First-principles data

Calculations on Fm-3m Pt(110) on Pbam Pb3O4(100) with r²SCAN+rVV10 (remark: this method failed a lab check: work of separation) yield a separation work of 1.47 J/m^2.